Computed values

- V segregated at the Σ7 (21-30)[0001] symmetric tilt grain boundary in hcp Ru, solute on the most highly compressed Ru site, 0.61 nm² of boundary per solute atom: r²SCAN (remark: this method missed its lab check) segregation energy relative to a substitutional site in bulk Ru (negative = favorable segregation) -0.48 eV